FeSbSe3 (space group No. 146), uniaxially strained by -1.6% along [11-20] / DFT-PBEsol / volume: 22.0 Å^3/atom
tetragonal tungsten trioxide (space group No. 130) / PBE0 / computed Eg: 2.99 eV [observed: WO3 (phase not stated): band gap 2.7 eV (indirect, approximate)]
Ca2F6KRb (space group No. 225) / DFT-PBEsol / computed Eg^dir: 6.358 eV
AgCl6InTc (space group No. 146) / rVV10 / E_f: -0.87 eV/atom
LiRhIn2 (space group Fm-3m) / DFT (r2SCAN) / volume: 17.0 Å^3/atom
CHfO4 (space group No. 47), at 5 GPa / DFT (r2SCAN) / volume: 9.8 Å^3/atom
PbSnS2, sheet, +0.75% biaxial strain in its plane / DFT-PBEsol (remark: doubtful) / electron effective mass m*: 0.21 m_e
HfO4V (space group No. 4), (010) plane strained biaxially by +3%, remaining dimensions unchanged / DFT-PBE (remark: doubtful) / E_strained − E_unstrained: 20.14 meV per atom
PdPtSi2 (space group No. 31), biaxially strained by -1% in the (010) plane / PET-OMAD-S (machine-learned potential) / E_strained − E_unstrained: 1.927 meV per atom / avg. in-plane stress (+ = tension): -2.306 GPa
Ge3Si11 (space group No. 160), uniaxially strained by -0.5% along [0001] / GFN1-xTB (tight binding) / electron effective mass m*: 0.34 m_e
CoOPtSe (space group No. 160) / optB88-vdW (remark: doubtful) / density of states within about 0.2 eV of the Fermi energy: 0.436 states/eV per atom
H2CoO2 (space group P-3m1), +0.8% biaxial strain in the (0001) plane / optB88-vdW (remark: doubtful: the average over energy may be far from the value at the Fermi level itself, and can even change the other way) / density of states within about 0.2 eV of the Fermi energy: 1.017 states/eV per atom